Formula	Symmetry	Case	observed	Functional	Remark	Result
orthorhombic NiPd3Fe3Mn	Pmm2	-	-	v2-sregTM	-	density of states within about 0.2 eV of the Fermi level 0.584 states/eV per atom; spin polarisation near the Fermi level -53.82 %; largest spin moment on one atom 3.543 μB
hexagonal Ni5Ir	P-62m	at 4 GPa	-	v2-sregTM	-	density of states within about 0.2 eV of the Fermi level 1.376 states/eV per atom; spin polarisation near the Fermi level -59.59 %; largest spin moment on one atom 0.749 μB
monoclinic FeHf5	C2/m	-	-	DFT (r2SCAN)	-	density of states within about 0.2 eV of the Fermi level 0.974 states/eV per atom
tetragonal PtCoCa2N	P4/mmm	-	-	TM	-	density of states within about 0.2 eV of the Fermi level 0.442 states/eV per atom
alpha-VSr2O4	-	+1.5% biaxial strain in the (001) plane, other dimensions held	-	DFT (r2SCAN)	-	density of states within about 0.2 eV of the Fermi level 0.354 states/eV per atom; spin polarisation near the Fermi level 99.38 %; largest spin moment on one atom 1.004 μB; energy relative to the unstrained cell 5.608 meV/atom; mean in-plane stress, positive in tension 4.510 GPa
tetragonal GaCr4	I4/m	-	-	DFT (LDA)	-	density of states within about 0.2 eV of the Fermi level 0.715 states/eV per atom
Mo3Rh	Pm-3n	-	-	hybrid DFT (HSE06)	-	density of states within about 0.2 eV of the Fermi level 0.730 states/eV per atom
tetragonal Au2PdTa3	P4/mmm	on the lattice of Ta3PdPt2	-	SOGGA11	-	density of states within about 0.2 eV of the Fermi level 0.602 states/eV per atom
monoclinic Al3Ir7	C2/m	on the lattice of Pt7Al3	-	DFT (r2SCAN)	-	density of states within about 0.2 eV of the Fermi level 0.623 states/eV per atom
cubic Pb3BiPu4	Pm-3m	-	-	hybrid DFT (HSE06)	not the ground state	density of states within about 0.2 eV of the Fermi level 0.838 states/eV per atom; spin polarisation near the Fermi level 3.12 %; largest spin moment on one atom 5.478 μB
orthorhombic TaTiVGe3	Imm2	at 5 GPa	-	LAK	-	density of states within about 0.2 eV of the Fermi level 0.675 states/eV per atom
Ca2MgAg4Cd3	P-4m2	-	-	hybrid DFT (HSE06)	-	density of states within about 0.2 eV of the Fermi level 0.355 states/eV per atom
tetragonal MnSrP	P4/nmm	at 3 GPa	-	DFT (r2SCAN)	-	density of states within about 0.2 eV of the Fermi level 0.418 states/eV per atom; spin polarisation near the Fermi level -48.54 %; largest spin moment on one atom 2.096 μB
rock-salt UAs	-	-	ordered moment 2.2 μB (NaCl type, for U, type IA phase, below 63 K)	DFT (r2SCAN)	-	density of states within about 0.2 eV of the Fermi level 1.584 states/eV per atom; mean Fermi velocity 1.390 10⁵ m/s; spin polarisation near the Fermi level 82.74 %; largest spin moment on one atom 2.596 μB; energy relative to the Pm-3m structure -187.4 meV/atom
orthorhombic Pt3GeS4	Pmm2	on the lattice of Ni3GeS4	-	N12	-	density of states within about 0.2 eV of the Fermi level 0.447 states/eV per atom
rhombohedral MgSn2Pb2Se5	R3m	on the lattice of Pb2Sn2MgS5	-	r2SCAN-L	-	density of states within about 0.2 eV of the Fermi level 0.029 states/eV per atom
Cu7PtIn	Imm2	-	-	LAK	-	density of states within about 0.2 eV of the Fermi level 0.296 states/eV per atom
tetragonal PtFeHfSi2	I-4m2	on the lattice of HfFeNiSi2	-	DFT (r2SCAN)	-	density of states within about 0.2 eV of the Fermi level 0.356 states/eV per atom
rhombohedral TaSnTiS6	R3	+0.8% biaxial strain in the (0001) plane	-	optB88-vdW	-	density of states within about 0.2 eV of the Fermi level 0.209 states/eV per atom
rhombohedral InBiAs2	R3m	-	-	rev-vdW-DF2	-	density of states within about 0.2 eV of the Fermi level 0.527 states/eV per atom; mean Fermi velocity 6.017 10⁵ m/s
KErO2	R-3m	+1.6% uniaxial strain along [0001]	-	DFT (PBEsol)	doubtful: the run may have ended in a false, metastable or unconverged electronic or spin state	density of states within about 0.2 eV of the Fermi level 1.727 states/eV per atom; mean Fermi velocity 0.270 10⁵ m/s; spin polarisation near the Fermi level -100 %
monoclinic GaAlRu4La4	C2	-	-	WC	-	density of states within about 0.2 eV of the Fermi level 0.596 states/eV per atom
orthorhombic In3As2Sb	Immm	-	-	rev-vdW-DF2	-	density of states within about 0.2 eV of the Fermi level 0.557 states/eV per atom
NbMoRuPt	F-43m	-	-	hybrid DFT (HSE06)	-	density of states within about 0.2 eV of the Fermi level 0.799 states/eV per atom; mean Fermi velocity 4.397 10⁵ m/s
cubic BaFeO3	Pm-3m	-	-	DFT (r2SCAN)	-	density of states within about 0.2 eV of the Fermi level 0.131 states/eV per atom; spin polarisation near the Fermi level 70.94 %; largest spin moment on one atom 3.455 μB
cubic Ti3MgN	Pm-3m	-	-	DFT (r2SCAN)	-	density of states within about 0.2 eV of the Fermi level 0.628 states/eV per atom; shear modulus (Hill average) 82.72 GPa; Young's modulus (Hill average) 209.4 GPa; elastic constant C11 251.3 GPa; elastic constant C12 97.74 GPa; elastic constant C44 86.93 GPa
rhombohedral MnFe3Si4	R3	-	-	DFT (r2SCAN)	-	density of states within about 0.2 eV of the Fermi level 0.519 states/eV per atom; spin polarisation near the Fermi level -76.37 %; largest spin moment on one atom 2.296 μB
tetragonal Fe2CuInSe4	I-42m	-	-	DFT (PBEsol)	-	density of states within about 0.2 eV of the Fermi level 0.913 states/eV per atom; largest spin moment on one atom 2.789 μB
Ru3Ga	Fm-3m	-	-	BEEF-vdW	-	density of states within about 0.2 eV of the Fermi level 0.988 states/eV per atom; mean Fermi velocity 2.230 10⁵ m/s; spin polarisation near the Fermi level -8.53 %; largest spin moment on one atom 1.050 μB
monoclinic GaCoSc2Ge	C2/m	-3% uniaxial strain along [100]	-	hybrid DFT (HSE06)	-	density of states within about 0.2 eV of the Fermi level 0.389 states/eV per atom
tetragonal CdMgTe2	P4/mmm	-	-	DFT (LDA)	-	density of states within about 0.2 eV of the Fermi level 0.322 states/eV per atom; mean Fermi velocity 4.420 10⁵ m/s; shear modulus (Hill average) 27.26 GPa; Young's modulus (Hill average) 70.67 GPa; elastic constant C11 91.76 GPa; elastic constant C12 47.15 GPa
cubic GaPd2Mn	Fm-3m	-	-	LDA+SOC	-	density of states within about 0.2 eV of the Fermi level 0.525 states/eV per atom; largest spin moment on one atom 3.659 μB; largest orbital moment on one atom, in size 0.018 μB